Compound; Space group; System; Functional; Remark; Result
glassy InGaZnO4; -; reaction In-O + HCl → In-Cl + H-O of one molecule with one In-O bond, representative site with a 2.15 Å In–O bond, target In bound to 5 O, leaving O bound to 1 Ga, 1 Zn and 2 In inclined at 105°, 106° and 120° to the bond; r2SCAN+rVV10; a learned potential made the glass; calculated band gap at Γ of the host cell before the molecule is added 1.32 eV
4H-SiC; P63mc; Si on C's site next to interstitial O, 4H polytype, charge -1, spin 1/2, on the hexagonal site of C, about Cs symmetry, nucleus: Si with 1 O at 1.82 Å, 3 C at 1.89 to 1.90 Å and 1 Si at 2.24 Å, 2.24 Å from the atom with the most spin; DD-PBE0 on HSE06 geometries; this charge is never the stable one; N↑ − N↓ in the atom's Voronoi cell 0.154 electrons
ligand substitution in aqueous medium ([Hf(OH)4(H2O)2] + C6H9NO6 ⇄ [Hf(C6H6NO6)(OH)(H2O)3] + 2 H2O); -; ligand, in any protonation state: nitrilotriacetate; PBE0-D3(BJ)/SMD//B3LYP-D4 with no outer waters; not checked against measurements, and ωB97M-V/SMD's mean absolute error on binding constants is 9.3 log units; log K at 25 °C 20.4
H2O/IrSi(011) (b < a < c setting, Si-terminated) with 15.3 Si/nm² preadsorbed; -; surface cell area 1.57 nm²; rev-vdW-DF2; "the surface itself rearranges; the layer is metastable"; "smallest bond length between O of the adsorbate and Si of the surface 2.02 Å; longest intra-adsorbate O-H bond length 1.00 Å"
amorphous indium-zinc oxide (1:5 In:Zn); -; O atom (of those within 4 Å) whose 1s level changes most at interstitial H (charge -1); LAK on r2SCAN geometries; "such values missed their lab check; a learned potential made the glass; some sites aren't minima in HSE06; some sites include a lasting rearrangement of the glass; most sites probably have a lower form"; mean abs(C_Q) of ¹⁷O over 7 sites coordinated by 4 Zn 2.55 MHz
amorphous ZnSnO3; -; reaction Sn-O + H2O → Sn-OH + H-O of one molecule with one Sn-O bond, at the bond with the lowest transition state found; rev-vdW-DF2 on r2SCAN+rVV10 geometries; "barely checked against measurements; a learned potential made the glass; probably about 0.2 eV too low, to judge by coupled cluster on molecules; the search is unsure in glasses with a metal; the molecule may have easier ways to react; the attacked bond doesn't fully break"; transition-state energy above the molecule's lowest state beside the bond 0.71 eV
Ru(tmm)(CO)3 adsorbed on Ru(10-15) precovered with 8.9 NH per nm²; -; 1.69 nm² cell, tmm: trimethylenemethane; r2SCAN+rVV10//rev-vdW-DF2; "the same calculation in rev-vdW-DF2 missed its lab check on clean surfaces; it may split as it lands"; change in adsorption energy relative to the clean surface (positive = weaker binding) 3.11 eV
hydroxylated α-Al2O3(0001), with 15.3 bridging OH per nm²; -; "band of the wag of CH2 bonded to C and Si (mixed with the rock of CH3 bonded to C; twist of CH2 bonded to C and Si; 2 modes per cell) at the reacting site after the step O-H* + Si(nPr)Cl3 → O-Si(nPr)Cl2* + HCl, 1.4 nm² cell"; r2SCAN+rVV10; the product may have lower forms; band composition (share of the assigned motion) 41 %
bare (110)-oriented W; -; "band of the antisymmetric deformation of CH3 bonded to N (the lower in wavenumber of 2 such; 2 modes per cell) at the reacting site after the step SiMe3(NMe2) → SiMe3* + NMe2*, cell area 1.1 nm²"; rev-vdW-DF2; "not checked against measurements; the product may have lower forms"; out-of-plane IR intensity per cell 0.0 km/mol
non-crystalline In–Ga–Zn oxide with [In]:[Ga]:[Zn] = 5:1:6; -; O atom (neighbours In at 2.16 Å (which has 5 O), In at 2.19 Å (6 O), In at 2.25 Å (6 O), In at 2.26 Å (6 O)), quenched structure 6, no defects, broadening of 1 eV, energy axis shifted so the ZnO peak matches experiment; LAK with a full core hole on r2SCAN geometries; "such values missed their lab check; a learned potential made the glass"; "rising-edge energy at 0.25 Mb in the O K-edge absorption spectrum 531.90 eV; E_centroid (O K-edge XAS, 528–548 eV) 537.78 eV; energy of the 1st of 2 peaks in the oxygen K-edge X-ray absorption spectrum 534.1 eV; absorption peak position E_peak at the O K edge (peak 2 of 2) 536.8 eV"
a C vacancy near the interface of SiO2 on the polar faces of 4H-SiC (model 3); -; 3.8 Å into the 4H-SiC from interface 1, the Si face, (0001), of 4H-SiC against SiO2, at a site bonded to 4 Si; HSE06; one site in one model; "integrated spin density in charge state +1 1 μ_B; closest Si–Si distance across the vacancy at charge +1 2.93 Å; largest atomic Hirshfeld spin population, on Si, charge state +1 0.18 μ_B"
bare wurtzite ZnO(10-10); -; ordered monolayer of the alcohol C18H38O (R-OH → RO* + H*, R = octadecyl, H* on a surface anion), 3.98 molecules per nm², 2 per cell; rev-vdW-DF2; "this kind of calculation missed its lab check; such changes were mostly too negative; protons moved, so the layer isn't quite the equation's product"; Φ_coated − Φ_uncoated (step in E_vac at zero band bending) -0.91 eV